DFT results

tetragonal Y3P2Se in #139 by DFT (r2SCAN) => V/N 23.2 A^3/atom